Calculated properties

Compound & Case & Method & Remark & net N growth per cycle at 300 °C [atoms/nm²] & net Ti growth per cycle at 300 °C [atoms/nm²] & net N growth per cycle at 400 °C [atoms/nm²] & net Ti growth per cycle at 400 °C [atoms/nm²] \\
\hline
TiN thermal ALD with alternating Ti(C$_6$H$_6$)$_2$ and N$_2$H$_4$ pulses, Ti(C$_6$H$_6$)$_2$ first, on TiN(100) with mixed N–Ti termination & doses: 10 Pa for 2 s then 100 Pa for 10 s, with 5 s purges & a mean-field microkinetic model on optB88-vdW//rev-vdW-DF2 (worse than guessing on published processes) & this model missed its lab check; the model lacks some of a nitride's states, so a lack of growth may be false; growth from the precursor alone may be false; the model has no sink for the precursor's carbon, so any that stays limits growth; self-limited growth & 0.93 & 0.93 & 1.4 & 1.4 \\